First-principles data

CCHCHCHCHO adsorbed on Ni(111) by optB88-vdW//rev-vdW-DF2 (remark: the same calculation in rev-vdW-DF2 missed its lab check) => formation energy E_f with respect to gaseous CH4, H2O and H2 5.48 eV
gas-phase dissociative ionization e⁻ + CuCp(NMe3) → CuCp + NMe3⁺ + 2 e⁻ by ωB97M-V//ωB97X-D3(BJ) (remark: not checked against measurements) => thermodynamic energy threshold E_thr at 0 K 9.24 eV
amorphous indium gallium zinc oxide with an atomic ratio of In:Ga:Zn = 1:3:2, H that isn't a hydroxyl's at an O vacancy holding one H (charge 0; with one electron trapped on metals) by HSE06 on r²SCAN geometries (remark: not checked against measurements; a learned potential made the glass; such forms are almost never the stable ones; some sites may ionize in a larger cell) => mean ¹H A_iso over 18 sites 71 MHz, minimum isotropic ¹H HFCC across 18 sites 1 MHz, maximum isotropic hfc constant for ¹H (18 sites) 220 MHz, 1σ spread in A_iso(¹H) across 18 sites 69 MHz, isotropic ¹H hyperfine coupling (mean over the 3 sites where it's bonded to 1 Ga) 49 MHz, isotropic ¹H hyperfine coupling (mean over the 5 sites where it's bonded to 2 Ga) 44 MHz
amorphous phase of InGaZnO4 (3 K/ps quench), O atom (bonded to 1 In, 1 Ga and 1 Zn at 1.85 to 2.07 Å), pristine structure from quench run 3 by r²SCAN with semicore states (remark: such values missed their lab check; a learned potential made the glass) => C_Q(¹⁷O) 5.22 MHz
detachment of the CCHCHCHCH ring from Ru(cyclo[CCHCHCHCH])(C2H5)(CO)2* on Ru(0001), with the ring and Ru(C2H5)(CO)2 both remaining adsorbed by r²SCAN+rVV10//rev-vdW-DF2 (remark: the same calculation in rev-vdW-DF2 missed its lab check; a ligand is bound by another atom than usual) => activation barrier relative to the adsorbed reactant 1.18 eV
the reaction CCCHCCHO* → CCCHCCO* + H* on Cu(111) by harmonic transition-state theory on r²SCAN+rVV10//rev-vdW-DF2 (remark: the same calculation in rev-vdW-DF2 missed its lab check on barriers) => 200 °C forward rate constant, log10(k/s⁻¹) 5.6, 300 °C forward rate constant, log10(k/s⁻¹) 7.1, 400 °C forward rate constant, log10(k/s⁻¹) 8.1, log10 of the reverse reaction rate per site in s⁻¹ at unit coverages and 300 °C 10.0
(101)-oriented α-cristobalite SiO2 with a single-silanol surface concentration of 4.9 × 10¹⁴ cm⁻², Hf atom (in BCl3HHfO2; bonded to 2 O and 3 Cl, and to O of the surface) of the adsorbed product of the step B-O-H* + HfCl4 → B-O-HfCl3* + HCl (earlier: BCl3 binds at O-H and loses Cl as HCl, then H2O replaces the grafted group's Cl with OH, releasing HCl (twice)), 0.61 nm⁻² coverage by r²SCAN on r²SCAN+rVV10 geometries (remark: the product may have lower forms) => Bader effective charge of hafnium in the ground state 2.48 e, Bader charge on Hf in the core-hole state, including the charge of the hole 2.53 e, Bader electron gain ΔN of the adsorbate in response to core ionization (overestimates the transferred charge) 0.13
amorphous In-Zn oxide (In:Zn = 2:1), In atom (bonded to 5 O; 2.74 Å from the defect) at an O vacancy holding two H (charge +2; as one H on metal and a hydroxyl; the missing O was bonded to 2 In and 2 Zn; nearest metals In at 2.0 Å, Zn at 2.1 Å, In at 2.7 Å, Zn at 3.3 Å and Zn at 3.4 Å) by HSE06 on r²SCAN geometries (remark: such values missed their lab check, which had only other elements; a learned potential made the glass) => C_Q(¹¹⁵In) 333 MHz
the reaction CH3N(CH2)NH2* → CH3N(CH)NH2* + H* on W(110) by harmonic transition-state theory on r²SCAN+rVV10//rev-vdW-DF2 (remark: the same calculation in rev-vdW-DF2 missed its lab check on barriers) => 200 °C forward rate constant, log10(k/s⁻¹) 9.7, 300 °C forward rate constant, log10(k/s⁻¹) 10.3, 400 °C forward rate constant, log10(k/s⁻¹) 10.8, log10 of the reverse reaction rate per site in s⁻¹ at unit coverages and 300 °C 2.0
the reaction CH3CHCH2* → CH3CCH2* + H* on Al-terminated θ-CuAl2(001) by rev-vdW-DF2 (remark: this method missed its lab check) => activation barrier relative to the adsorbed reactant 1.26 eV, TS energy vs. gas-phase reactant 0.17 eV
N occupying the oxygen site in amorphous 2:3:1 In-Ga-Zn oxide, O position, pre-defect bond distances (Å): 1.91 (Ga), 1.95 (Zn), 1.98 (Zn), 2.20 (In) by DFT-r2SCAN (remark: a learned potential made the glass; not checked against measurements, and a related check on crystals missed; one site in one model; includes a lasting rearrangement of the glass) => charge-state transition level (+/−) referenced to the VBM 0.72 eV
attack by H2O2, with retention of its O–O bond, that ruptures the V–O bond of a VO(OH)2-OVO(OH)2 cluster representing V2O5 in aqueous medium, microsolvated by 3 extra waters, 1 mol/L etchant, metal binds the entering ligand first by ωB97M-V/C-PCM//B3LYP-D4 (remark: this method missed its lab check; the metal has fewer neighbors than in many solids, so may react far more easily than its film; the metal may hold too few waters; ωB97M-V's barriers on metals are below measured ones; forms with a further bridge, which can be much lower, were left out) => ΔG‡ at 25 °C (maximum rise in G from the reactants or any prior minimum) 58.8 kJ mol⁻¹, log10 of the per-bond transition state theory rate in s⁻¹ at 25 °C in 1 M etchant 2.5
amorphous indium gallium zinc oxide with an atomic ratio of In:Ga:Zn = 1:1:2, O atom (of a hydroxyl; neighbours In at 2.17 Å (which has 5 O), Zn at 2.26 Å (6 O), In at 2.27 Å (5 O); H at 0.971 Å; 0.97 Å from the defect) at interstitial H (charge +1; as a hydroxyl; nearest metals In at 2.5 Å, In at 2.6 Å, Zn at 2.7 Å, In at 2.8 Å and Zn at 2.8 Å) by LAK ΔSCF on r²SCAN geometries (remark: a learned potential made the glass; without the cell's charged background, about 0.2 eV higher per unit of positive charge) => ΔBE(O 1s) relative to the O mean in the defect-free film 1.50 eV
reaction Mo(N(CH3)2)2* + H* → Mo(N(CH3)2)* + HN(CH3)2* on Si-terminated Mo5Si3(110) by harmonic transition-state theory on RPBE//rev-vdW-DF2 (remark: the saddle is only one stage's, and another may be higher; DFT didn't follow the whole path) => log10 of the forward reaction rate per site in s⁻¹ at unit coverages and 200 °C 4.2, log10 of the forward reaction rate per site in s⁻¹ at unit coverages and 300 °C 5.9, log10 of the forward reaction rate per site in s⁻¹ at unit coverages and 400 °C 7.1, log10 of the reverse reaction rate per site in s⁻¹ at unit coverages and 300 °C 5.1
Si-I, substitutional Ta dopant, charge 0, spin 1/2, about D2d symmetry, nucleus: Si with 3 Si at 2.35 Å and 1 Ta at 2.51 Å, 2.51 Å from the atom with the most spin, mean of 4 alike by r²SCAN on HSE06 geometries (remark: the isotropic part lacks core polarization) => isotropic hyperfine constant a(²⁹Si) 25.8 MHz, ²⁹Si dipolar hyperfine coupling T (A∥ = a_iso + 2T) 0.75 MHz
the reaction CH2CH* → CH2C* + H* on Co(0001) by RPBE//rev-vdW-DF2 (remark: not checked against measurements) => reaction energy for separately adsorbed reactants and products -0.27 eV
polar orthorhombic (Pca21) HfO2 with Y on 6.25% of the cation sites and compensating vacancies on 1.56% of the O sites, (111) film at -1% biaxial strain, one quasi-random Hf30Y2O63 cell by r²SCAN+rVV10 => average dynamical charge of Y, Born (transverse) 3.97 e, average dynamical charge of Hf, Born (transverse) 5.17 e, average dynamical charge of O, Born (transverse) -2.59 e
iPrOH adsorbed on bare AlN(10-10), coverage 1.08 per nm², reacted: split into C3H7O (on Al) and H (on N), 1 O-H bond opened by RPBE-D3//r²SCAN+rVV10 (remark: not checked against measurements; other products may be lower) => ΔE_ads, reactive, from the gas phase (exothermic < 0) -2.96 eV
a free-standing (101) film of 5 cation layers cut from tetragonal (P42/nmc) ZrO2, indexed on a 3.6 × 3.6 × 5.2 Å cell, with 1 × (O replaced by 2 Cl) on each face per 45 Å² cell by r²SCAN+rVV10 (remark: not checked against measurements) => effective coordination number (ECoN) of cation layer 1, counted from the surface (average of the two surfaces) 5.9, effective coordination number (ECoN) of cation layer 2, counted from the surface (average of the two surfaces) 6.7, effective coordination number (ECoN) of cation layer 3, counted from the surface (average of the two surfaces) 6.7
orthorhombic Sb2Se3, B on the Sb site, 4c Wyckoff site, 6 Se neighbors, mean distance 2.95 Å by DFT-HSE06 => d_min(B–Se), q = 0 1.95 Å, displacement of B from the lattice site in charge state 0 1.27 Å, d_min(B–Se), q = -2 1.91 Å, displacement of B from the lattice site in charge state -2 1.78 Å
C–O cleavage step CO(a) → C(a) + O(a) on the Mo(110) facet precovered by CO at a surface density of 7.1 per nm², simulation cell of 1.12 nm² in the surface plane by optB88-vdW//rev-vdW-DF2 (remark: not checked against measurements; the layer rearranges into a higher form than its reference, and a lower one may exist) => reaction energy for separately adsorbed reactants and products -1.61 eV
fluorinated monoclinic HfO2(-111), with 18.3 F per nm², one impact of a neutral 5 eV H atom, incident along the normal, aimed at a point 0.1 Å from the highest Hf atom, on a line that passes 0.54 Å from F 1.8 Å above the top and 0.10 Å from Hf at the top, slab at 0 K, at the moment of the greatest force on the projectile by DFT-r2SCAN (remark: not checked against measurements; one trajectory, not a mean) => potential energy referenced to the undisturbed surface and a distant projectile 2.81 eV
GaN in P6_3mc, B4 phase, under constant hydrostatic compression at 8 GPa by DFT-r2SCAN => unit cell dimension a 3.147 Å, length of lattice vector c 5.127 Å
isolated neutral Na–Ru atom pair, most stable electronic state found, E = 0 for the dissociated atoms by scalar-relativistic ωB97M-V (remark: not checked against measurements) => interaction energy at a separation of 0.2 Å 9025.0 eV, interaction energy at a separation of 0.25 Å 5554.3 eV, interaction energy at a separation of 0.3 Å 3617.3 eV, interaction energy at a separation of 0.35 Å 2484.7 eV, interaction energy at a separation of 0.4 Å 1782.3 eV, interaction energy at a separation of 0.45 Å 1306.1 eV